1. indium gallium zinc oxide (ZnInGaO$_{4}$) in R3m, No. 160, Zr-for-In substitution, ordered cell, defect charge +1, defect density 1e20 cm⁻³, scattering by free carriers not included: r2SCAN + T-matrix and Boltzmann transport (remark: this method missed its lab check on dopants that give free carriers; the defect's scattering is probably a little low; the change in the bonds probably reaches beyond the atoms calculated; the real, disordered material conducts heat much less well) mean phonon-defect scattering rate from the force-constant change alone (0.5 THz) 0.0024 ns⁻¹, mean phonon-defect scattering rate from the force-constant change alone (1 THz) 0.038 ns⁻¹, mean phonon-defect scattering rate from the force-constant change alone (1.5 THz) 0.22 ns⁻¹, mean phonon-defect scattering rate from the force-constant change alone (2 THz) 9.5 ns⁻¹, mean phonon-defect scattering rate from the force-constant change alone (3 THz) 28 ns⁻¹, mean phonon-defect scattering rate from the force-constant change alone (4 THz) 34 ns⁻¹
2. adsorbate-free amorphous HfO$_{2}$, reaction Hf(acac)* + Hacac(g) → Hf(acac)2* + H* (on O) at a top Hf atom (originally bonded to 5 O), surface area of 1.19 nm² per cell: rev-vdW-DF2//r2SCAN+rVV10 (remark: not checked against measurements; a state may be metastable; crowded by its periodic images; one patch of a glass that a learned potential made) reaction energy of the ligand's uptake -1.20 eV
3. Cp2MoH2/O$_{2}$/H$_{2}$ thermal ALD process for Mo on Mo(110), doses: 10 Pa for 2 s then 100 Pa for 10 s then 100 Pa for 10 s, with 5 s purges: a mean-field microkinetic model on optB88-vdW//rev-vdW-DF2 (worse than guessing on published processes) (remark: this model missed its lab check; the model has no sink for the precursor's carbon, so any that stays limits growth; saturation is unsure, as dense layers rebuild the surface) lowest temperature of the ALD window (scanned from 50 to 400 °C) 400 °C
4. gaseous SbO2(OH), name: hydroxodioxoantimony: binary-encounter-Bethe (BEB) theory on Hartree-Fock orbitals with an ωB97M-V threshold (remark: not checked against measurements) total electron-impact ionization cross section at 100 eV 7.66 Å², total electron-impact ionization cross section at 200 eV 6.50 Å², total electron-impact ionization cross section at 500 eV 4.03 Å², total electron-impact ionization cross section at 1000 eV 2.49 Å²
5. diamond-cubic Ge in Fd-3m, Hg on Ge's site, net spin 2 μB at charge 0 and 1 μB at charge -1: HSE06 (remark: the spin is unsure; less sure for a partly filled level; depends on the cell's size) transition level above valence band (0/-1) 0.17 eV, transition level below conduction band (0/-1) 0.63 eV [observed: Ge (Fd-3m): defect level above the valence band 0.088 eV (for Hg, acceptor), defect level above the valence band 230 meV (for Hg, acceptor)]
6. substitutional Cl at the Ti site 5.1 Å below the Si/Ti-terminated Ti$_{5}$Si$_{3}$(0001) surface, Cl displaced from the lattice site after relaxation: RPBE on rescaled rev-vdW-DF2 geometries (remark: the same calculation in rev-vdW-DF2 missed its lab check on pure metals; not fully relaxed) substitution energy (Cl taken from gaseous HCl minus ½ H2, Ti returned to solid Ti) 2.56 eV
7. CH$_{2}$CHCHCO* → CH$_{2}$CHCH* + CO* on Ir(211): optB88-vdW//rev-vdW-DF2 (remark: the same calculation in rev-vdW-DF2 missed its lab check; the saddle is mainly another motion than the bond's breaking) activation barrier from the adsorbed reactant 0.28 eV, energy of the transition state relative to the gas-phase reactant -3.15 eV
8. dissociative electron attachment to gas-phase CF$_{3}$CHFCHF$_{2}$ yielding rearranged CF$_{3}$CHFCHF⁻ and F, parent molecule: 1,1,1,2,3,3-hexafluoropropane: B2GP-PLYP-D3(BJ)//ωB97X-D3(BJ) (remark: not checked against measurements) thermochemical threshold energy at 0 K 2.19 eV
9. amorphous Si3N4 with 4.3 NH2 and 4.3 NH per nm², reaction APTES → SiC9H23NO3* (in which the surface's N-Si bond parts; APTES = (3-aminopropyl)triethoxysilane), 1.16 nm² cell: HSE06-D3(BJ)//r2SCAN+rVV10 (remark: r2SCAN+rVV10 missed its lab check on barriers; crowded by its periodic images; its edge-sharing tetrahedra may be unusually reactive; one patch of a glass that a learned potential made; the slab has a lower form) activation barrier (from the adsorbed state) 1.54 eV
10. gas-phase electron-impact dissociative ionization e + TeOCl$_{2}$ → TeCl$_{2}$⁺ + O + 2e: ωB97M-V//ωB97X-D3(BJ) (remark: not checked against measurements) thermochemical threshold energy at 0 K 12.35 eV
11. gaseous RhMe3, name: trimethylrhodium: ωB97M-V//ωB97X-D3(BJ) Rh 4d share of the orbital emptied by vertical ionization 89 %, H 1s share of the orbital emptied by vertical ionization 5 %, root-mean-square radius of the orbital emptied by vertical ionization 1.2 Å
12. a free-standing (110) film of 4 cation layers cut from anatase (I41/amd) TiO2, bare: r2SCAN+rVV10 (remark: not checked against measurements; the k-mesh can miss a band edge) ionisation energy (mean of both faces) 7.51 eV, electron affinity (mean of both faces) 4.23 eV, calculated band gap (counting any surface states) 3.28 eV
13. gaseous NiCl2⁻, doublet, anion of: nickel dichloride: ωB97X-D3(BJ) Hirshfeld charge on the Ni atom -0.08 e, Hirshfeld charge on each Cl atom -0.46 e, Hirshfeld spin population on the Ni atom 0.94, Hirshfeld spin population on each Cl atom 0.03
14. clean Si(100)-p(2×2) surface with asymmetric dimers, surface Si atom (bonded to 3 Si, and to S of the adsorbate; 0.2 Å below the adsorbate-free surface's top heavy atom) beside reacted H2S (split into SH (on Si) and H (on Si)), coverage = 0.85/nm2: HSE06 ΔSCF on r2SCAN+rVV10 geometries (remark: its lab check passed, but had no case like this; other products may be lower) core-level Si 2p3/2 binding energy (from the vacuum level of the adsorbate-free surface, calibrated to one measured line) 104.59 eV, core-level Si 2p3/2 binding-energy shift (relative to the substrate's own line) 0.30 eV
15. gas-phase dissociative electron attachment e⁻ + BH2Et → BHEt + H⁻: CCSD(T)//ωB97X-D3(BJ) (remark: not checked against measurements) thermochemical threshold energy at 0 K 3.71 eV
16. •Si≡O_3 centre near the Si(001)/SiO$_{2}$ interface (model 4), 3.3 Å into the amorphous SiO2 from interface 1, total charge 0, reaction: Si• + H2 → Si-H + H: r2SCAN+rVV10 (remark: one path at one site in one model; the products have a lower arrangement; the same calculation in HSE06 missed its lab check) reverse barrier 0.21 eV, reaction energy (final less initial state) 0.30 eV
17. Rb$_{2}$LaNb$_{2}$O$_{7}$ in Cmcm, No. 63, structure relaxed with r2SCAN, axes chosen so that a > b > c: HSE06 ballistic conductance per area (across the (001) plane) 0.199 ×10¹⁵ S/m², ballistic conductance per area (across the (100) plane) 0.00125 ×10¹⁵ S/m², ballistic conductance per area (across the (010) plane) 0.192 ×10¹⁵ S/m², ballistic conductance per area (across the (110) plane) 0.186 ×10¹⁵ S/m², ballistic conductance per area (across the (101) plane) 0.193 ×10¹⁵ S/m², ballistic conductance per area (across the (011) plane) 0.192 ×10¹⁵ S/m²
18. an isolated pair of neutral Ar and Cr atoms, lowest electronic state found, head-on collision, by centre-of-mass energy: scalar-relativistic Hartree-Fock (remark: not checked against measurements) distance of closest approach (at 1 eV) 2.303 Å, distance of closest approach (at 3 eV) 1.937 Å, distance of closest approach (at 10 eV) 1.598 Å, distance of closest approach (at 30 eV) 1.286 Å, distance of closest approach (at 100 eV) 0.949 Å, distance of closest approach (at 300 eV) 0.709 Å
19. 4H-silicon carbide in P6$_{3}$mc, No. 186, F-O pair (F$_\text{C}$–O$_\text{i}$), most stable configuration of each charge state: DD-r2SCAN (remark: not checked against measurements) relaxation volume (charge +1, Fermi level at the valence band top) 9.4 Å³, relaxation volume (charge +1, Fermi level at the conduction band bottom) 9.9 Å³, slope of the formation energy with tensile biaxial strain in the (001) plane (charge +1, Fermi level at the valence band top) -268 meV/%, slope of the formation energy with tensile strain under uniaxial stress along [100] (charge +1, Fermi level at the valence band top, minimum over orientations) -158 meV/%, slope of the formation energy with tensile strain under uniaxial stress along [100] (charge +1, Fermi level at the valence band top, maximum over orientations) -5 meV/%
20. polar orthorhombic (Pca21) HfO2 with Ni on 9.38% of the cation sites and compensating vacancies on 4.69% of the O sites, stress-free, one quasi-random Hf29Ni3O61 cell, uniform polarization reversal with oxygen crossing the cation planes, through Pbcm: r2SCAN (remark: not checked against measurements) switching barrier 177.6 meV per formula unit, energy of the reversed state relative to the start, with the dopants left in place 44.5 meV per formula unit, spontaneous polarization (half the charge switched along c) 72.3 μC/cm²
21. alpha-quartz GeO2 in P3121, B on Ge's site, charge +1, spin 1, about C1 symmetry, nucleus: O with 1 B at 1.56 Å and 1 Ge at 1.90 Å, with the most spin: r2SCAN on HSE06 geometries (remark: a lower, rearranged state exists; the sign means little, as η is near 1) quadrupole coupling eQVzz/h of ¹⁷O -10.2 MHz
22. Pt(MeCp)(CH3) adsorbed on Si-terminated PtSi(011) (axes b < a < c): rev-vdW-DF2 net Bader charge on the adsorbate -0.75 e, work function change on adsorption (one adsorbate per 1.58 nm²) -0.62 eV, highest harmonic wavenumber of the adsorbate 3114 cm-1
23. the gas-phase dissociative electron attachment e⁻ + Ru(Me-amd) → Ru + Me-amd⁻, Me-amd: N,N'-dimethylacetamidinato: B2GP-PLYP-D3(BJ)//ωB97X-D3(BJ) (remark: not checked against measurements; a ground state's spin is unsure; an atom's spin-orbit lowering may be too small) thermochemical threshold energy at 0 K 1.19 eV
24. CoH(PF$_{2}$)(PF$_{3}$)(a) → CoH(PF$_{3}$)(a) + PF$_{2}$(a), CoAl(110), Al/Co termination: harmonic transition-state theory on r2SCAN+rVV10//rev-vdW-DF2 (remark: the same calculation in rev-vdW-DF2 missed its lab check on barriers; the energy of spin polarization is rev-vdW-DF2's; may be too high, as its change with spin is borrowed; the slab's lower magnetic state isn't used) log10 of the forward rate constant in s⁻¹ (200 °C) 3.2, log10 of the forward rate constant in s⁻¹ (300 °C) 4.9, log10 of the forward rate constant in s⁻¹ (400 °C) 6.1